DFT results

crystal, symmetry, system, theory, result
MoIr2Pt, "Ama2, no. 40", -, r2SCAN, cell volume per atom 14.7 Å³ per atom
C16H15N, "P21, no. 4", -, r²SCAN+rVV10, energy separation ΔE to the next valence band 0.00 eV
Au4Ge2Bi3, "P-1, no. 2", -, r2SCAN, gold 5d density of states at the Fermi energy per eV per gold atom 0.091; germanium 4s density of states at the Fermi energy per eV per germanium atom 0.082; germanium 4p density of states at the Fermi energy per eV per germanium atom 0.29; bismuth 6s density of states at the Fermi energy per eV per bismuth atom 0.018; bismuth 6p density of states at the Fermi energy per eV per bismuth atom 0.60
MgCo4Al8, "I4/mmm, no. 139", -, r2SCAN, saturation magnetization 0.10 T; DOS spin polarization at E_F -27 %
Cu6ZnO8, "Fm-3m, no. 225", -, r2SCAN, intensity reflection coefficient at 450 nm 32 %; intensity reflection coefficient at 550 nm 28 %; intensity reflection coefficient at 633 nm 26 %; intensity reflection coefficient at 650 nm 27 %
Ba5Mg4In, "P4/mmm, no. 123", -, r2SCAN, cell volume per atom 41.3 Å³ per atom
ScZr2Ni9, "P4/mmm, no. 123", -, r2SCAN, E_form -0.41 eV/atom
TaPd6Te, "P4/mmm, no. 123", -, r2SCAN, cell volume per atom 16.2 Å³ per atom
U2O(PO4)2, "Cmce, no. 64", -, r²SCAN+U, principal EFG component V_zz at the P site 1.77 ×10²¹ V/m²; quadrupole asymmetry parameter for phosphorus 0.97
CaYRhAg, "P4mm, no. 99", -, r2SCAN, ε_2 at 0.5 eV excluding the intraband (Drude) term 54; ε_2 at 0.75 eV excluding the intraband (Drude) term 32; ε_2 at 1 eV excluding the intraband (Drude) term 25; ε_2 at 1.25 eV excluding the intraband (Drude) term 19; ε_2 at 1.5 eV excluding the intraband (Drude) term 15; ε_2 at 2 eV excluding the intraband (Drude) term 9.7
YPt2Zn5, Immm, -, r2SCAN, σ_abs/V for a small spherical nanoparticle in water at λ = 400–700 nm 20 μm²/μm³; σ_abs/V for a small spherical nanoparticle in water at λ = 700–1350 nm 3.4 μm²/μm³
Mn4AuS8, "F-43m, no. 216", 197Au nuclear gamma resonance (NGR) spectrum, r2SCAN, quadrupole splitting (QS) at the Au site 0.00 mm/s